Computed values

| compound | symmetry | system | method | energy relative to the unstrained structure [meV per atom] | mean in-plane stress σ_∥ (positive = tensile) [GPa] |
|---|---|---|---|---|---|
| GeSi3 | #156 | +1.2% equibiaxial strain in (0001) | GFN1-xTB (tight binding) | 3.479 | 2.007 |
| BaAg2Se2 | #139 | -2% equibiaxial strain in (001) | PBE | 5.737 | -1.760 |